monoclinic HfO$_2$($\bar{1}$11) after fluorination to a coverage of 18.3 F/nm², one impact of a neutral 50 eV Xe atom, perpendicular incidence, target point 0.1 Å from the highest Hf, line 0.54 Å from F lying 1.8 Å above the top and 0.10 Å from Hf lying at the top, substrate at 0 K, depth zero at the host's highest atom and negative above it | r2SCAN molecular dynamics (remark: one trajectory, not a mean) | change in potential energy ΔU at t = 346.9 fs: 16.07 eV | change in potential energy ΔU at t = 512.1 fs: 13.27 eV